DFT results

When orthorhombic Hf₃MoZn₂ (space group Cmmm) is calculated with DFT-r2SCAN, the total magnetic moment per atom is 0.00 μB/atom. When triclinic Ba₃SrSb₂O₉ (space group P-1) is calculated with DFT-r2SCAN, the total magnetic moment per atom is 0.00 μB/atom. We ran r²SCAN+rVV10 on wurtzite indium arsenide (space group P6₃mc) and found that its total magnetic moment per atom is 0.00 μB/atom. We ran r²SCAN+rVV10 on monoclinic Sn₅S₆ (space group C2/m) and found that its total magnetic moment per atom is 0.00 μB/atom. When K2Cu(CO3)2 (space group Fdd2) is calculated with r²SCAN+rVV10, the total magnetic moment per atom is 0.09 μB/atom. We ran r²SCAN+rVV10 on MgSnF6 (space group R-3) and found that its total magnetic moment per atom is 0.00 μB/atom. We ran DFT-r2SCAN on orthorhombic mercuric oxide and found that its total magnetic moment per atom is 0.00 μB/atom. We ran DFT (LDA) on Sc4Ru7Ge6 (space group Im-3m) and found that its total magnetic moment per atom is 0.00 μB/atom. We ran DFT-r2SCAN on CaAg2SnS4 (space group P-42m) and found that its total magnetic moment per atom is 0.00 μB/atom. We ran r²SCAN0 on rhombohedral calcium hafnate (space group R3c) and found that its total magnetic moment per atom is 0.00 μB/atom. We ran r²SCAN+rVV10 on monoclinic cesium tin chloride and found that its total magnetic moment per atom is 0.00 μB/atom. We ran DFT-r2SCAN on cubic Sc₃HgN (space group Pm-3m) and found that its total magnetic moment per atom is 0.00 μB/atom. We ran DFT-HSE06 on orthorhombic calcium metaantimonate (space group Pbcn) and found that its total magnetic moment per atom is 0.00 μB/atom. We ran DFT-r2SCAN on tetragonal lanthanum dicarbide and found that its total magnetic moment per atom is 0.00 μB/atom. We ran DFT-r2SCAN on trigonal strontium orthosilicate (space group P-3m1) and found that its total magnetic moment per atom is 0.00 μB/atom. We ran r²SCAN+rVV10 on orthorhombic sodium pentafluorotellurate(IV) (space group Pbcm) and found that its total magnetic moment per atom is 0.00 μB/atom. When monoclinic tantalum diantimonide (space group C2/m) is calculated with DFT-r2SCAN, the total magnetic moment per atom is 0.00 μB/atom. When monoclinic C₁₄H₉N₂Cl (space group P2₁) is calculated with r²SCAN+D4, the total magnetic moment per atom is 0.00 μB/atom. When tetragonal Ba₃FeSbO₇ (space group I4mm) is calculated with r²SCAN+U, the total magnetic moment per atom is 0.00 μB/atom. We ran r²SCAN+U on cubic Y₃Al₃V₂O₁₂ (space group Ia-3d) (remark: the magnetic order is undecided) and found that its total magnetic moment per atom is 0.20 μB/atom. We ran DFT-r2SCAN on LiBaPO4 (space group P63) and found that its total magnetic moment per atom is 0.00 μB/atom. When NaCuS2 (space group Pnnm) is calculated with DFT-r2SCAN, the total magnetic moment per atom is 0.00 μB/atom. When trigonal FeCu₃Al₆ (space group P3m1) is calculated with DFT-r2SCAN, the total magnetic moment per atom is 0.00 μB/atom. We ran r²SCAN+rVV10 on triclinic Hg₃Bi₄Sb₂ (space group P-1) and found that its total magnetic moment per atom is 0.00 μB/atom. We ran r²SCAN+rVV10 on monoclinic sulfur hexafluoride (space group C2/m) and found that its total magnetic moment per atom is 0.00 μB/atom. We ran r²SCAN+rVV10 on orthorhombic Ho₄AlSe₂ (space group Cmcm) (remark: 4f moments left out) and found that its total magnetic moment per atom is 0.00 μB/atom. We ran DFT-r2SCAN on AlGeO3 (space group P-31m) and found that its total magnetic moment per atom is 0.00 μB/atom. When MnF4 (space group I41/a) is calculated with r²SCAN+U (remark: the magnetic order is undecided), the total magnetic moment per atom is 0.00 μB/atom. When TiCuGe (space group Pnma) is calculated with DFT-r2SCAN, the total magnetic moment per atom is 0.00 μB/atom. We ran r²SCAN+U on HfV2O6 (space group P42/mnm) and found that its total magnetic moment per atom is 0.22 μB/atom. We ran DFT-r2SCAN on orthorhombic Hf₃Ni₄As₄ (space group Immm) and found that its total magnetic moment per atom is 0.00 μB/atom. We ran DFT-r2SCAN on double perovskite Sr₂GdRuO₆ and found that its total magnetic moment per atom is 0.00 μB/atom.